We ran CCSD(T)//ωB97X-D3(BJ) on the gas-phase dissociative electron attachment e⁻ + SbH(iPr)2 → Sb(iPr)2⁻ + H (remark: not checked against measurements) and found that its 0 K thermochemical limit for the reaction is 1.68 eV.